First-principles data

compound & symmetry & system & theory & remark & result \\
\hline
CrPd9Cu2 & P4/mmm & neutral point defect Pd_Cr, 48-atom cell & PBEsol & not the ground state & DOS near E_F (about ±0.4 eV) 1.152 states/eV per atom; DOS spin polarization near E_F 17.14 %; maximum spin magnetic moment on a single atom 2.781 μ_B \\
Y3N2 & R-3m & (11-20) surface, 5.2 Å film & HSE03 & doubtful: it includes the strain energy of another functional's geometry & surface energy per unit area 1.48 J m-2 \\